{"compound": "polar orthorhombic HfO2 (space group Pca2₁)", "system": "epitaxially strained to the (011) plane of the polar phase at +1% biaxial strain, in its own lowest-energy orientation", "method": "r2SCAN+rVV10", "average volume per cation [Å³]": 33.49, "σin-plane, mean (+ tensile, − compressive) [GPa]": 3.9}
{"compound": "amorphous SiO2 with 4.1 OH per 100 Å² of surface", "system": "reaction O-[C3H9Si]* + Hf(MeCp)2Me(OMe) → O-Hf(MeCp)2(OMe)* + [C3H9Si]Me (Hf(MeCp)2Me(OMe) = methoxo(methyl)bis(methylcyclopentadienyl)hafnium) at a full inhibitor layer of (dimethylamino)trimethylsilane (bound by SiMe3(NMe2) + H* → SiC3H9* + C2H7N; 2.8 per nm²), less one molecule per cell,, in-plane cell area 1.45 nm²", "method": "optB88-vdW//r2SCAN+rVV10", "remark": "not checked against measurements; one patch of a glass that a learned potential made; the separated products may be too high; the slab has a lower form", "ΔE_rxn (separated reactants → separated products) [eV]": -0.41}
{"compound": "GeH4 + N2H4 → GeH3NHNH2 + H2 (gas-phase protonolysis)", "method": "r2SCAN-D4//ωB97X-D3(BJ)", "remark": "the same calculation in ωB97M-V missed its lab check on activation energies", "ΔH‡ (298 K, singlet path, vs. separated reactants) [kJ/mol]": 176.3}
{"compound": "bare Mo(110)", "system": "reaction Mo(CO)6 → Mo(CO)5* + CO* at a full inhibitor layer of butyl(dimethylamino)dimethylsilane (bound by SiMe2(nBu)(NMe2) → SiC8H20N* + ½ H2; 2.0 per nm²), less one molecule per cell,, 1.54 nm² cell", "method": "r2SCAN+rVV10", "remark": "not checked against measurements", "ΔETS (vs. separated reactants) [eV]": -5.21, "shift of the transition-state energy by the inhibitor, inhibited less uninhibited surface, each at its best site [eV]": 0.10, "ΔE_rxn (separated reactants → adsorbed products) [eV]": -5.50}
{"compound": "SiCl2F_ads → SiCl2_ads + F_ads on silicon-terminated NbSi2(10-12)", "method": "harmonic transition-state theory on RPBE//rev-vdW-DF2", "remark": "the saddle has no imaginary mode on a rigid slab", "log10 of the forward rate coefficient in s⁻¹ at 200 °C": 11.1, "log10 of the forward rate coefficient in s⁻¹ at 300 °C": 11.4, "log10 of the forward rate coefficient in s⁻¹ at 400 °C": 11.5, "log10 of the reverse reaction rate per site in s⁻¹ at unit coverages and 300 °C": 11.8}
{"compound": "acid hydrolysis of the Si–F bond in Si(OH)F2-F by aqueous H3O⁺", "system": "extra explicit waters: 3, etchant: 1 M, mechanism: associative", "method": "PBE0-D3(BJ)/SMD//B3LYP-D4", "remark": "this method missed its lab check; probably too high, as the hydronium must stay beside the bond", "product-complex free energy at 25 °C, referenced to the free reactants [kJ/mol]": 52.9}
{"compound": "cubic iridium", "space_group": "Fm-3m", "system": "freestanding 0.41 nm (110) film, at 300 K, for charge transport in the [1-10] direction in a slab of 3 atomic planes", "method": "PBEsol + non-self-consistent spin-orbit coupling on rescaled r2SCAN geometries", "remark": "not checked against measurements", "conductance per unit width in the ballistic limit [G₀/nm]": 7.33, "ballistic conductance per unit cross-sectional area [×10¹⁵ S/m²]": 1.40, "Sharvin conductance per unit area relative to the bulk value": 0.720, "bulk-normalized conductivity (CRTA, same τ as bulk)": 0.476}
{"compound": "fcc-Ir(111)/CsCl-structured IrAl(110) heterointerface", "system": "ordered bottom → top, 15:8 lateral supercell, strained ≤1.9%, close-packed directions in parallel", "method": "PBEsol + Landauer transport", "remark": "the same calculation in r2SCAN missed its lab check on sharp joins of pure metals; an idealized interface", "area-specific resistance [fΩ m²]": 4.14, "mean electron reflectivity seen from the lower Ir [%]": 91.0, "average reflection probability of electrons arriving from the overlying IrAl [%]": 49.3, "area-normalized Landauer conductance [×10¹⁵ S/m²]": 0.1695}
{"compound": "Al-terminated NiAl(100) slab with P substituted at one Al site 2.9 Å below the surface", "method": "r2SCAN+rVV10 on rescaled rev-vdW-DF2 geometries", "remark": "the same calculation in rev-vdW-DF2 missed its lab check on pure metals; the clean slab may be magnetic", "ΔE_sub (P from PH3(g) − 3/2 H2(g), Al to Al(s)) [eV]": 1.27}
{"compound": "low-density a-InGaZnO4 (ρ = 5.53 g/cm³)", "system": "19 O atoms (those within 4 Å of the defect) at an O vacancy holding one H (charge -1; as H on metal; the missing O was bonded to 3 In and 1 Ga; nearest metals Zn at 1.4 Å, In at 1.8 Å, In at 2.3 Å, Ga at 3.0 Å and Ga at 3.5 Å)", "method": "DFT-r2SCAN", "remark": "not checked against measurements; a learned potential made the glass; metals trap two of the electrons, and in HSE06 such forms are almost never as stable as charge +1; includes a lasting rearrangement of the glass; without the cell's charged background, about 0.2 eV higher per unit of positive charge", "initial-state ⟨EB(defect) − EB(no defect)⟩ for the O 1s level of the same atoms [eV]": -0.01}
{"compound": "gaseous Fe(C4H6)(CO)3", "system": "name: (butadiene)tricarbonyliron", "method": "ωB97X-D3(BJ)", "minimum center–ligand bond length r(Fe–C) [angstrom]": 1.781, "maximum Fe–C distance (central atom to ligand) [angstrom]": 2.074, "smallest C–Fe–C bond angle [°]": 93, "widest C–Fe–C angle [°]": 102, "smallest C-Fe-C4H6 angle [degrees]": 115, "largest C-Fe-C4H6 angle [degrees]": 121}
{"compound": "acetone adsorbed on Si(100)-(2×1), with one OH and one H on each dimer, and every OH on the same side of the row", "system": "molecular adsorption, coverage 0.85 nm⁻²", "method": "rev-vdW-DF2//r2SCAN+rVV10", "remark": "not checked against measurements; at best metastable, as a reacted form is lower in r2SCAN+rVV10", "adsorption energy, negative when adsorption is favourable [eV]": -0.70}
{"compound": "5-ML MoS2 with AbA/BaB/AcA/BaB/AbA interlayer registry", "system": "stacking listed bottom to top, anions in uppercase", "method": "rev-vdW-DF2 with spin-orbit coupling", "remark": "not checked against measurements", "E_CBM(0.53 Γ→K) − E_vac (top side) [eV]": -4.586, "proportion of the conduction-band-edge state localised in layer 1 from the bottom [%]": 10, "proportion of the conduction-band-edge state localised in layer 2 from the bottom [%]": 28, "proportion of the conduction-band-edge state localised in layer 3 from the bottom [%]": 23, "proportion of the conduction-band-edge state localised in layer 4 from the bottom [%]": 28, "proportion of the conduction-band-edge state localised in layer 5 from the bottom [%]": 10}
{"compound": "initially bare bixbyite In2O3(111), after adsorbing 6.8 HF per nm²", "system": "reaction HF(g) → HF(surface, split or whole), 1.78 nm² cell", "method": "r2SCAN+rVV10", "remark": "not checked against measurements; a rebuilt layer, which a real surface needn't reach", "cumulative average reaction energy up to this coverage, starting from zero [eV]": -1.57, "average reaction energy from 5.1 per nm² to this coverage [eV]": -1.44}
{"compound": "gas-phase dissociative ionization e⁻ + Si(OMe)3(OEt) → Si(OMe)2(OEt)⁺ + OCH3 + 2 e⁻", "method": "ωB97M-V//ωB97X-D3(BJ)", "remark": "not checked against measurements", "thermodynamic energy threshold E_thr at 0 K [eV]": 11.22}
{"compound": "isolated system of one neutral chromium atom and one neutral iron atom", "system": "lowest electronic state found, relative to the separated-atom limit", "method": "scalar-relativistic MP2", "remark": "not checked against measurements", "interaction potential at an internuclear distance of 0.25 Å [eV]": 6947.7, "interaction potential at an internuclear distance of 0.3 Å [eV]": 4445.2, "interaction potential at an internuclear distance of 0.35 Å [eV]": 2999.3, "interaction potential at an internuclear distance of 0.4 Å [eV]": 2120.6, "interaction potential at an internuclear distance of 0.45 Å [eV]": 1535.9, "interaction potential at an internuclear distance of 0.5 Å [eV]": 1073.6}